DFT results

When a La-on-Y substitution (15-fold site) in Co12Y2P7 (P-6) (1/4 substitution) is calculated with DFT-r2SCAN, the energy of substitution is 1.02 eV.